Simulation summary

Calculations on WTi2CaO8(100) surface in C2/m (10.5 Å film) with PBEsol+DMFT yield a largest paramagnetic-state d-shell local moment at long times of 0.000 Bohr magnetons and a maximum short-time (τ = 0) d-shell moment of 1.210 Bohr magnetons.

Calculations on V2Si2O7 in C2/m with PBEsol+DMFT yield a largest paramagnetic-state d-shell local moment at long times of 1.970 Bohr magnetons and a maximum short-time (τ = 0) d-shell moment of 2.140 Bohr magnetons.

With PBEsol+DMFT, we obtain for Cu3GeO4(110) surface in Pmn21 (8.3 Å film) a largest paramagnetic-state d-shell local moment at long times of 0.014 Bohr magnetons, a maximum short-time (τ = 0) d-shell moment of 0.301 Bohr magnetons and an effective mass enhancement of 1.000.

With PBEsol+DMFT, we obtain for Al_Fe in Ni2PdFeN in P4/mmm (1 in 6) a largest paramagnetic-state d-shell local moment at long times of 2.588 Bohr magnetons and a maximum short-time (τ = 0) d-shell moment of 2.804 Bohr magnetons.